amorphous form of InGaZnO4, O atom (bonded to 3 In and 2 Ga; 3.95 Å from the defect) at interstitial H (charge -1; as a hydroxyl; nearest metals Zn at 2.4 Å, Zn at 2.5 Å, In at 2.6 Å, Zn at 3.0 Å and Ga at 3.4 Å)
functional: r2SCAN
remark: not checked against measurements; a learned potential made the glass; metals trap two of the electrons, and in HSE06 such forms are almost never as stable as charge +1; without the cell's charged background, about 0.2 eV higher per unit of positive charge; with the core hole its sign may differ
initial-state chemical shift of the O 1s binding energy from its mean in the defect-free film: 0.51 eV
initial-state O 1s core-level binding energy shift relative to the same atom in the defect-free structure: 0.06 eV